r2SCAN gives monoclinic Y2Zn3Ga2 (#12) an yttrium 4d occupation number per atom of 2.4, an Y 4d-band center vs. EF (occupied states) of -2.03 eV, a zinc 3d occupation number per atom of 9.9, a Zn 3d-band center vs. EF (occupied states) of -7.51 eV, a gallium 4s occupation number per atom of 1.3 and a Ga 4s-band center vs. EF (occupied states) of -6.52 eV. r2SCAN predicts that monoclinic SrCuSn4 (#11) has an ωp of 4.77 eV, a root-mean-square Fermi velocity of 7.33 ×10⁵ m/s, an electrical resistivity times electron MFP of 17.1 ×10⁻¹⁶ Ω m², a minimum unscreened plasma frequency of 2.90 eV, a largest principal value of ωp of 5.55 eV and a best-axis ρλ of 13.3 ×10⁻¹⁶ Ω m². r2SCAN gives EuCu6P2 (P4/mmm) a reflectance trough wavelength of 420 nm and a reflectivity at the bottom of the spectral dip of 37 %. r2SCAN+U gives Sr7Mn4O15 (P21/c) an energy above the hull (EAH) of 0.0 meV per atom and a mass density of 5.23 g/cm3. r2SCAN gives hexagonal Hf3FeAl3Si2 (#189) a Fe-site μ_spin magnitude (incl. SOC) of 1.01 μ_B. r2SCAN gives monoclinic La3Zn2Ge4 (#12) an elastic constant C46 of -1.4 GPa. r2SCAN gives orthorhombic Ni2IrCu (#65) a Ni-site μ_spin magnitude (incl. SOC) of 0.48 μ_B, an Ir-site μ_spin magnitude (incl. SOC) of 0.26 μ_B and a total spin magnetic moment with spin-orbit coupling of 1.16 μB per formula unit. HSE06 gives monoclinic EuVSi2O7 (#5) a calculated E_gap of 1.16 eV. r2SCAN gives tetragonal ordered SrPd2Sn1.5Si0.5 (#115) a 450 nm reflectance of 50 %, a 550 nm reflectance of 66 %, a 633 nm reflectance of 72 % and a 650 nm reflectance of 73 %. r2SCAN+U predicts that cubic Fr2LiMoF6 (#225) has a valence band edge splitting ΔEv between spin channels of 2.47 eV and an onset of opposite-spin states above the bottom of the conduction band of 0.07 eV. r2SCAN + SOC gives RbZnPO4 (P21) a SOC-induced valence-band spin splitting of 0.00 meV and a spin-splitting energy ΔE (CB) of 0.00 meV. r2SCAN+U gives K2CrH2F8 (P21/c) a formation enthalpy of -2.59 eV atom⁻¹.